RPBE//rev-vdW-DF2 predicts that the reaction RuO(dmpd)* → Ru(dmpd)* + O* on Ru(10-15) (dmpd: 2,4-dimethylpentadienyl) (remark: this method puts whole depositions too far uphill) has an energy of reaction with all species adsorbed separately of -0.67 eV.
r²SCAN+rVV10 gives the reaction MoCl5 → MoCl4* + Cl* at a full inhibitor layer of aniline (bound by aniline → C6H6N* + ½ H2; 2.6 per nm²), less one molecule per cell, on bare Mo(110) (1.54 nm² cell) (remark: not checked against measurements) an energy change of reaction from isolated reactants to adsorbed products of -6.49 eV.